DFT results

According to DFT-LDA, LuCuO2 in P63/mmc has a formation energy per atom of -2.58 eV/atom.
According to MACE-MPA-0 (machine-learned potential), In5Al3Sb8 in Cm, No. 8 (remark: without LO-TO splitting) has a maximum zone-center phonon frequency (no LO-TO splitting) of 289 cm-1.
According to DFT (PBEsol), La3YO6 in Cm has a static dielectric constant ε0 of 25.3.
At the DFT (PBEsol) level, silver tetracyanoborate (AgBC4N4) in P-43m, No. 215 (+0.75% axial strain in the [111] direction) shows a theoretical direct band gap of 4.288 eV.